Calculated properties

At the RPBE ΔSCF on r²SCAN+rVV10 geometries level, a surface W atom (bonded to 10 W, and to F of the adsorbate; 1.2 Å below the adsorbate-free surface's top heavy atom) beside reacted MoF6 (split into F5Mo (on O and W) and F (on W)) on p(2×1)-O/W(110) (0.5 ML, threefold hollow) (surface concentration Γ = 0.88 nm⁻²) (remark: its lab check passed, but had no case like this; other products may be lower) shows a binding energy of the W 4f7/2 photoemission line (zero at the Fermi level, calibrated using one measured line) of 31.31 eV and a binding energy offset of the tungsten 4f7/2 photoemission peak from the substrate's own peak of -0.08 eV. At the PBEsol ΔSCF on r²SCAN+rVV10 geometries level, a W atom (in F5W; bonded to 5 F, and to P of the surface) of the adsorbed product of the step WF6 → WF5* + F* on bare InP(110) surface (surface concentration Γ = 0.68 nm⁻²) (remark: its lab check passed, but had no case like this; its calibration, in a metal, may not carry over; the product may have lower forms; less sure, as electrons probably drifted into a level that the hole pulls down; less sure for a transition metal in a compound) shows a W 4f7/2 core ionization energy (relative to the vacuum level of the surface with no adsorbate, calibrated using one experimental peak) of 39.83 eV. At the PBEsol ΔSCF on r²SCAN+rVV10 geometries level, a W atom (in Cl4W; bonded to 4 Cl, and to 4 Pd of the surface) of the adsorbed product of the step WCl5 → WCl4* + Cl* on bare Pd(111) (coverage 0.95 per nm²) (remark: its lab check passed, but had no case like this; its calibration, in a metal, may not carry over; the product may have lower forms; less sure for a transition metal in a compound) shows a binding energy of the W 4f7/2 photoemission line (zero at the Fermi level, calibrated using one measured line) of 32.61 eV. According to PBEsol ΔSCF on r²SCAN+rVV10 geometries, a W atom (bonded to 6 C) of intact adsorbed W(CO)6 on bare monoclinic ZrO2(-111) (coverage 0.75 per nm²) (remark: its lab check passed, but had no case like this; its calibration, in a metal, may not carry over; less sure for a transition metal in a compound) has a W 4f7/2 core ionization energy (relative to the vacuum level of the surface with no adsorbate, calibrated using one experimental peak) of 36.29 eV.